According to DFT (r2SCAN), NdPdSn (Pnma) has a ρλ product along the least favorable axis of 26.0 ×10⁻¹⁶ Ω m².
According to DFT (r2SCAN), La₃AgZn₃ (Imm2) has a ρλ product along the least favorable axis of 28.3 ×10⁻¹⁶ Ω m².
According to DFT (r2SCAN), Sc₂Zr₄Ga₃C₃ (C2/c) has a ρλ product along the least favorable axis of 75.5 ×10⁻¹⁶ Ω m².
According to DFT (r2SCAN), CaPt2GeSi (P4/nmm) has a ρλ product along the least favorable axis of 73.0 ×10⁻¹⁶ Ω m².
According to DFT (r2SCAN), TiAl3 (P63/mmc) has a ρλ product along the least favorable axis of 12.9 ×10⁻¹⁶ Ω m².
According to DFT (r2SCAN), BaPtSn₂ (R3̄m) has a ρλ product along the least favorable axis of 40.3 ×10⁻¹⁶ Ω m².
At the DFT (r2SCAN) level, YTaC₂ (Pnma) shows a ρλ product along the least favorable axis of 36.4 ×10⁻¹⁶ Ω m².
At the DFT (r2SCAN) level, CaMgGa₂Al₂ (P3̄m1) shows a ρλ product along the least favorable axis of 14.8 ×10⁻¹⁶ Ω m².
At the DFT (r2SCAN) level, Ca3Rh2Ga3 (Pnma) shows a ρλ product along the least favorable axis of 59.9 ×10⁻¹⁶ Ω m².
According to DFT (r2SCAN), Cu₃Au₇ (C2/m) has a ρλ product along the least favorable axis of 12.5 ×10⁻¹⁶ Ω m².
According to DFT (r2SCAN), Fe₂AsTe₃ (Pm) has a ρλ product along the least favorable axis of 106 ×10⁻¹⁶ Ω m² and a transport spin polarisation of 42 %.
At the DFT (r2SCAN) level, Y3PdGa3Ge2 (P-62m) shows a ρλ product along the least favorable axis of 23.1 ×10⁻¹⁶ Ω m².